We ran PBEsol on CsAgMgTe2 (I-4m2) and found that its CBM effective mass is 0.17 m_0.
When Ga4AlP2As3 (R3m) is calculated with PBEsol, the CBM effective mass is 0.07 m_0.
When Ba2Ga2O5 (C2/m) is calculated with r²SCAN+D3(BJ)-ATM, the CBM effective mass is 0.37 m_0.
We ran AK13 on Rb2LiTlI4 (P2/m) and found that its CBM effective mass is 1.16 m_0.
We ran r²SCAN+D3(BJ)-ATM on Ag2CdGeSe4 (I-4) and found that its CBM effective mass is 0.08 m_0.
When K2TaBiO6 (Fm-3m) is calculated with PBEsol, the CBM effective mass is 0.26 m_0.
We ran mBJ on CaHgI2 (R-3m) and found that its CBM effective mass is 1.10 m_0.
We ran LDA on CsK2Tl3I6 (Cm) and found that its CBM effective mass is 0.33 m_0.
We ran MS1 on Ba5Bi2O2 (P4/mmm) and found that its CBM effective mass is 0.18 m_0.
We ran LDA on Al4AsSb3 (R3m) and found that its CBM effective mass is 0.09 m_0.
We ran r²SCAN-L on Li2SiSe3 (Imm2) and found that its CBM effective mass is 0.43 m_0.
When SrCaMo2O8 (I-4) is calculated with mTASK, the CBM effective mass is 3.42 m_0.
We ran mTASK on GaAl2B2As5 (R3m) and found that its CBM effective mass is 0.21 m_0.
When Mg3CdO4 (Imm2) is calculated with PBEsol, the CBM effective mass is 0.29 m_0.
We ran LMBJ on KAuCdS2 (P2/c) and found that its CBM effective mass is 0.59 m_0.
When HfSnPt2Se8 (P2/m) is calculated with HSE06+D3(BJ), the CBM effective mass is 0.35 m_0.
We ran PBEsol on Na3InP2O8 (C2/m) and found that its CBM effective mass is 0.51 m_0.
When MgHfIrAl (F-43m) is calculated with HSE06, the CBM effective mass is 1.14 m_0.
We ran LMBJ on MgCd3Se2S2 (Cmm2) and found that its CBM effective mass is 0.24 m_0.
When barium dititanate (BaTi2O5) (Pmmn) is calculated with r²SCAN (remark: doubtful), the CBM effective mass is 1.54 m_0.
When Ba6TiO8 (Fm-3m) is calculated with r²SCAN, the CBM effective mass is 0.65 m_0.
We ran BLYP on LiAg2SO4F (P-42m) and found that its CBM effective mass is 0.47 m_0.
We ran PBEsol on InAl4N5 (Imm2) and found that its CBM effective mass is 0.28 m_0.
When CaMg2P2O8 (R-3) is calculated with r²SCAN, the CBM effective mass is 0.44 m_0.